DFT results

At the PET-OMAD-S (machine-learned potential) level, trigonal TiVInC (P-3m1) shows a lowest optical-branch frequency at the BZ center (negative for an imaginary mode) of 66.37 cm^-1. According to r2SCAN+SOC, tetragonal ScTiV$_2$P$_2$ (I4mm) (on the lattice of ScZrV2P2) has a D(E) averaged from about 0.2 eV below to about 0.2 eV above E$_F$ of 0.402 states/eV per atom. According to SevenNet-0 (machine-learned potential), rhombohedral Li$_3$TaS$_3$Te (R3m) has an E$_f$ of -1.04 eV per atom. At the TM level, orthorhombic La$_5$Si (Cmmm) shows a D(E) averaged from about 0.2 eV below to about 0.2 eV above E$_F$ of 1.312 states/eV per atom. At the PET-OMAD-S (machine-learned potential) level, TiRuIrIn (F-43m) (remark: without LO-TO splitting) shows a highest-frequency Γ mode without LO–TO splitting of 217 cm^-1. According to OFR2, V2RhSi2 (P4/mbm) (on the lattice of Ti2RhSi2) has a D(E) averaged from about 0.2 eV below to about 0.2 eV above E$_F$ of 0.629 states/eV per atom, a spin polarisation in the vicinity of the Fermi level of 46.76 % and a largest local spin magnetic moment μ$_{spin}$ of 1.228 Bohr magnetons. According to DFT (PBEsol), antiperovskite Ni$_3$InC (remark: without LO-TO splitting) has a highest-frequency Γ mode without LO–TO splitting of 573 cm^-1. According to MS0, rhombohedral Li$_2$NaInCl$_6$ (R3) has an average volume per atom of 21.9 Å^3/atom. At the rMS-RPBEl level, orthorhombic BiAuOSe (Cmme) (on the lattice of YAuOSe) shows a D(E) averaged from about 0.2 eV below to about 0.2 eV above E$_F$ of 0.029 states/eV per atom. At the SOGGA11 level, monoclinic LuTaO$_4$ (C2/m) (remark: doubtful: it includes the strain energy of another functional's geometry) shows an E$_f$ of -2.90 eV per atom. According to DFT (PBEsol), wurtzite BP (P6$_3$mc) (+2.25% biaxial strain in the (11-20) plane, other dimensions held) has a lowest optical-branch frequency at the BZ center (negative for an imaginary mode) of 213.6 cm^-1. According to PET-OMat-S (machine-learned potential), Co3Al (Pm-3m) has an average volume per atom of 11.4 Å^3/atom. According to DFT (PBEsol), tetragonal V$_3$Mn$_2$Fe (P4/mmm) has a transverse elastic wave velocity in the polycrystal of 3.775 km s⁻¹ and a Debye characteristic temperature from elastic data of 558.9 K. According to r2SCAN+rVV10, monoclinic W$_2$SeS$_2$Te (Cm) (-1% uniaxial strain along [001]) has a longest W–X distance (X = first-shell neighbor) of 2.714 angstrom and an average strain perpendicular to the loading direction of 0.164 %. At the DFT (r2SCAN) level, Ga2Al2N3P (Cmm2) shows an electron effective mass of 0.25 m₀. At the rSCAN level, monoclinic Mg$_2$Zn$_3$SSe$_4$ (Cm) (remark: doubtful: it includes the strain energy of another functional's geometry) shows an E$_f$ of -1.11 eV per atom.